Calculated properties

TlMnF3 (Pm-3m), -1% uniaxial strain along [001] / PBEsol+DMFT / computed energy band gap 5.0 eV
CoTa (P4/nmm) / HSE06 hybrid DFT / computed energy band gap 0.0 eV
carbon disulfide (P42/mnm), at a pressure of 2 GPa / DFT-LDA / computed energy band gap 1.8 eV
La4SnSbTe2 (P2/m) / r²SCAN+SOC / computed energy band gap 0.0 eV
plutonium trifluoride (P63/mmc) / mBEEF / computed energy band gap 0.3 eV
strontium titanate (Amm2) / WC / computed energy band gap 1.9 eV; vs measured: SrTiO3 (cubic perovskite, Pm-3m): band gap = 3.3 eV (indirect, approximate)
Ru4OsCrTa6 (Immm), at a pressure of 6 GPa / HSE06 hybrid DFT / computed energy band gap 0.0 eV
K8NaLi3Sb4 (Imm2) / HSE06 hybrid DFT / computed energy band gap 1.1 eV